Simulation summary

SrIrZn₂ (R3m); r²SCAN; real relative permittivity (n² − k²) at 633 nm: -8.8; imaginary part of the relative permittivity at 633 nm: 16
Sr₄P₂O (Cmce); r²SCAN; r2SCAN gap without SOC: 1.65 eV